Simulation summary

Calculations on one Cu atom on a free-standing pristine PtS2 monolayer with the octahedral 1T structure with HSE06+rVV10 on r²SCAN+rVV10 geometries (remark: not checked against measurements) yield a trans-sheet penetration energy barrier measured from the as-landed position of 2.51 eV.